derived from AMSET without the carriers' screening of phonons (r2SCAN's bands fitted to HSE06's, with spin-orbit coupling), and from the phonons' Boltzmann equation (r2SCAN) predicts that Mg3ZnO4 (Pm-3m) has a peak n-type ZT at 900 K with the lattice thermal conductivity scaled from 300 K of 0.030.